At the r²SCAN on HSE06 geometries level, Ga replacing Hf (Ga_{Hf}) in ordered Hf0.5Zr0.5O2 in Pc (polar orthorhombic phase, Hf and Zr in alternate (001) planes, charge +1, spin 1, about C1 symmetry, nucleus: Ga with 5 O at 1.90 to 2.04 Å, part of the defect, 2.01 Å from the atom with the most spin) (remark: a lower, rearranged state exists; the isotropic part lacks core polarization; in a test radical the isotropic part was over 25% off the all-electron value) shows a Fermi contact term for ⁶⁹Ga of -48.9 MHz and an axial hyperfine coupling constant b of ⁶⁹Ga (with A∥ = a + 2b) of -0.74 MHz. At the r²SCAN+rVV10 level, one Cu atom on free-standing monolayer 1H-MoTe2 with two Te vacancies, one in each face and as close as they can be (remark: not checked against measurements; leaving the opening costs more) shows a through-sheet diffusion barrier from where the atom lands of 0.77 eV. According to DFT (r2SCAN), interstitial hydrogen in amorphous indium gallium oxide (In:Ga = 3:1) (charge -1, as a hydroxyl whose O is bonded to In at 2.25 Å, Ga at 2.28 Å, In at 2.29 Å, with the next O 1.65 Å from H) (remark: a learned potential made the glass; this method's wavenumbers just missed their lab check) has a harmonic ν(O-H) of 2959 cm-1, a bond length d(O-H) of 1.003 Å and a net Bader charge of H of 0.61 e. At the LAK on r²SCAN geometries level, an O atom (bonded to 2 In and 1 Ga; 2.72 Å from the defect) at interstitial H (charge -1; as a hydroxyl; nearest metals Ga at 2.4 Å, Ga at 2.5 Å, Zn at 2.5 Å, Zn at 3.2 Å and In at 3.4 Å) in amorphous InGaZnO4 with a low mass density of 4.75 g cm⁻³ (remark: such values missed their lab check; a learned potential made the glass; metals trap two of the electrons, and in HSE06 such forms are almost never as stable as charge +1; includes a lasting rearrangement of the glass) shows a ¹⁷O NMR quadrupolar coupling parameter C_Q of 4.01 MHz. According to r²SCAN ΔSCF on HSE06 geometries, an N atom (bonded to 1 H at 1.02 Å and 2 Si at 1.69 to 1.80 Å; 5.2 Å into the amorphous Si3N4 from the interface at the metal face (0001) of Al0.25Ga0.75N) in a stack of Si3N4/Al0.25Ga0.75N stack with interfaces on the polar Al0.25Ga0.75N faces (remark: atoms' shifts narrowly missed their lab check; one small model of the interface; includes this model's interface dipole) has a ΔBE(N 1s) vs. the Al0.25Ga0.75N interior mean of 0.31 eV. At the B2GP-PLYP-D3(BJ)//ωB97X-D3(BJ) level, the gas-phase dissociative electron attachment e⁻ + Ru(allyl)2 → Ru(allyl) + allyl⁻ (remark: not checked against measurements; a ground state's spin is unsure) shows a thermodynamic threshold energy at 0 K of 2.87 eV. At the DFT (r2SCAN) level, a Ga atom (with a share of the trapped electrons; neighbours O at 1.83, 1.90 and 1.99 Å; nearest metal In at 2.57 Å; 2.92 Å from the defect) at interstitial H (charge -1; as a hydroxyl; nearest metals Zn at 2.4 Å, Zn at 2.5 Å, Zn at 2.8 Å, In at 2.9 Å and Ga at 2.9 Å) in amorphous In-Ga-Zn-O (In:Ga:Zn = 1:3:2) (remark: a learned potential made the glass; metals trap two of the electrons, and in HSE06 such forms are almost never as stable as charge +1) shows a change in s-orbital occupation in the atomic sphere relative to the same atom in the defect-free structure of 0.05. According to r²SCAN-D4//ωB97X-D3(BJ), the gas-phase dissociative ionization e⁻ + SnH2Me → SnH2⁺ (as loosely held pieces) + CH3 + 2 e⁻ (remark: not checked against measurements) has a thermodynamic threshold energy at 0 K of 9.51 eV. According to r²SCAN-D4//ωB97X-D3(BJ), the gas-phase ion-pair formation e⁻ + SnMe3(CH2Ph) → SnMe2(CH2Ph)⁺ + CH3⁻ + e⁻ (remark: not checked against measurements) has a thermodynamic threshold energy at 0 K of 8.87 eV. At the r²SCAN+rVV10 level, 6-atom Mo cluster on the Al(111) surface (lowest form found, unreacted with the surface) (remark: this method missed its lab check; rests on an intact structure that is metastable against reacting with the surface) shows an energy released per atom when isolated adatoms aggregate into the cluster (positive if exothermic) of 1.57 eV, an E_(N−1) + E_1 − E_N (adsorbed clusters and isolated adatom) of 2.26 eV, an excess energy per atom relative to the bulk metal of 1.82 eV, an average binding energy per atom of the supported cluster, free-atom reference (positive = bound) of 4.16 eV, an E_4 + E_2 − E_N (adsorbed clusters, N the total number of atoms) of 2.30 eV and an E_3 + E_3 − E_N (adsorbed clusters, N the total number of atoms) of 2.05 eV. At the r²SCAN+rVV10 level, the reaction Cl(g) → Cl(surface) on initially bare Mo(110), after adsorbing 10.7 Cl per nm² (0.84 nm² cell) (remark: this method missed its lab check) shows an average reaction energy from zero to this coverage of -4.03 eV. At the TASK on r²SCAN geometries level, 4H-SiC (P63mc) with Ge on 0.781% of the Si sites (3.8×10²⁰ cm⁻³) (periodic array of neutral dopants, site beside 4 C (hexagonal), at the undoped r2SCAN lattice, site symmetry 3m, no spin-orbit coupling) (remark: the same calculation in HSE06 missed its lab check; another form is close in energy, and other methods may prefer it) shows a calculated ΔE_g on doping (host-like band edges) of 0.003 eV. At the LAK on r²SCAN geometries level, a Zn atom (neighbours O at 2.02, 2.06, 2.11 and 2.16 Å; H at 1.76 Å; nearest metal In at 2.98 Å; 1.76 Å from the defect) at an O vacancy holding two H (charge +1; as two H on metals; the missing O was bonded to 1 In and 3 Zn; nearest metals Zn at 1.8 Å, Zn at 2.1 Å, In at 2.1 Å, Zn at 2.6 Å and Zn at 3.5 Å) in amorphous In-Ga-Zn-O (In:Ga:Zn = 1:1:2) (remark: a learned potential made the glass; the isotropic part lacks core polarization; this form is never the stable one in HSE06) shows a ⁶⁷Zn isotropic hf coupling of 5.4 MHz, a ⁶⁷Zn hyperfine principal value (smallest in magnitude) of 2.6 MHz, a ⁶⁷Zn HFC tensor principal value of intermediate magnitude of -2.8 MHz and a largest-magnitude ⁶⁷Zn A-tensor principal component of 16.2 MHz. According to r²SCAN+rVV10, tetrakis(dimethylamido)hafnium adsorbed on a full inhibitor layer of pivalic acid (bound by tBuCOOH → C5H9O2* + ½ H2; 3.8 per nm²), less one molecule per cell, on clean ruthenium (0001) surface (1.57 nm² cell) (remark: not checked against measurements) has a ΔE_ads for the molecularly adsorbed state (negative = stable) of -1.19 eV. At the PBE0-D3(BJ) on r²SCAN+rVV10 geometries level, the reaction Al-O + CH3OH → Al-OCH3 + H-O of one molecule with one Al-O bond in amorphous Al2O3 (at one 2.08 Å bond picked for a low transition state, with the attacked Al bonded to 5 O, and the leaving O to 3 Al at angles of 88° and 125° to the bond) (remark: barely checked against measurements; a learned potential made the glass; other bonds change too; probably about 0.2 eV too low, to judge by coupled cluster on molecules; the search is unsure in glasses with a metal; the attacked bond doesn't fully break; a higher saddle may lie on the way) shows a ΔE‡ (relative to the separated gas molecule and glass) of 1.03 eV. At the DFT (r2SCAN) level, Os on Zr's site in monoclinic ZrO2 in P21/c (net spin 3 μB at charge +1 and 2 μB at charge 0) (remark: the host also self-traps holes; such barriers missed their lab check, and real ones can be far lower) shows an E_b,p (classical, CC diagram, q = 0 before capture) of 0.77 eV and a non-radiative hole-capture barrier by Marcus theory, starting from charge state 0 of 0.70 eV.